Calculated properties

monoclinic ordered Mg0.4Zn0.6O (#8); r²SCAN0; cell volume per atom 11.6 Å3/atom
trigonal LaAlWO6 (#149); DFT-r2SCAN; calculated VBM–CBM gap 3.54 eV
tetragonal TiRhCu2Al8 (#89); PET-OMat-S (machine-learned potential) (remark: without LO-TO splitting); highest phonon wavenumber at q = 0 (without LO–TO splitting) 340 1/cm
rhombohedral YAlO3 (#148); DD-RSH-CAM; calculated VBM–CBM gap 8.10 eV
K4Na2PBi (P-6m2); HISS (remark: without LO-TO splitting); highest phonon wavenumber at q = 0 (without LO–TO splitting) 174 1/cm
Mg2Zn2S3Te (Amm2), at 2 GPa; DFT-r2SCAN (remark: without LO-TO splitting); highest phonon wavenumber at q = 0 (without LO–TO splitting) 405 1/cm
cubic MnPd2Cu (#225); DFT-HSE06; softest optical mode frequency at q = 0 (negative if unstable) 146.0 1/cm
trigonal Ta2Zr4C3 (#156); SevenNet-0 (machine-learned potential); ΔEf -0.64 eV atom⁻¹
monoclinic SiSeH2 (#8); SCAN+rVV10 (remark: doubtful: it relaxed to a cell whose proportions differ from the given one's by over 8%); cell volume per atom 20.2 Å3/atom
tetragonal SrCa2Au3 (#123); r²SCAN+SOC; cell volume per atom 24.5 Å3/atom
monoclinic Sc8Li3Mg (#8); DFT-r2SCAN; ΔEf 0.09 eV atom⁻¹
monoclinic Cs2ThSnS4 (#10); DFT-PBEsol; electron effective mass 0.65 mₑ
Ag2AsS3 (Imm2), -4.5% biaxial strain in the (100) plane, other dimensions held; TM (remark: doubtful: it relaxed to a cell whose proportions differ from the given one's by over 8%); calculated VBM–CBM gap 0.00 eV
monoclinic ordered Cd1.5Zn0.5CuO3 (#5); DFT-PBEsol; theoretical density 5.225 g/cm^3; average nearest-neighbour interatomic distance 2.005 Å; cell length a 8.178 Å; lattice constant b 8.395 Å; cell parameter along the c axis 5.804 Å; β (conventional cell) 93.55 deg
rhombohedral Ge6SiC (#160), -1% [0001] uniaxial strain; DFT-r2SCAN; softest optical mode frequency at q = 0 (negative if unstable) 58.38 1/cm
orthorhombic ordered Ba0.5Ca0.5Cu2In (#25); DFT-HSE06; ΔEf -0.18 eV atom⁻¹
tetragonal ordered Mg0.5Cd0.5S (#115); LAK; cell volume per atom 24.6 Å3/atom
trigonal ZrSiC2 (#156); DFT-r2SCAN; ΔEf -0.14 eV atom⁻¹
rhombohedral ordered Rb2S0.5Se0.5 (#166); DFT-PBEsol; elastic stiffness c33 25.30 GPa; elastic stiffness c44 8.39 GPa; VRH Poisson's ratio 0.304; isotropic aggregate VP 2.891 km/s; polycrystalline transverse sound velocity 1.534 km/s; Debye temperature from elastic constants 149.6 K
cubic Rh (#225); DFT-r2SCAN; mean density of states in a window of roughly ±0.2 eV centred on EF 1.258 states/eV per atom; average vF 6.345 10⁵ m/s; Voigt–Reuss–Hill shear modulus 163.7 GPa; Young's modulus E in the Hill approximation 411.8 GPa; elastic stiffness c11 447.3 GPa; elastic stiffness c12 201.4 GPa [experiment: shear modulus = 150 GPa (298 K), Young's modulus = 379 GPa (293 K, low reliability), C11 = 413 GPa (fcc, 300 K), C12 = 194 GPa (fcc, 300 K)]
rhombohedral SrMgCdAs2O8 (#146); DFT-PBEsol; ΔEf -1.87 eV atom⁻¹
KTlPdCl3Br (Pm); vdW-DF3-opt2; cell volume per atom 29.8 Å3/atom
tetragonal CaLa2Cd3 (#123); DFT-HSE06; cell volume per atom 30.2 Å3/atom
Pb6Se3S2 (C2/m); DFT (LDA) (remark: doubtful: it includes the strain energy of another functional's geometry); Pb6S5–Pb6Se5 mixing energy (C2/m endmembers as reference) 6.865 meV/atom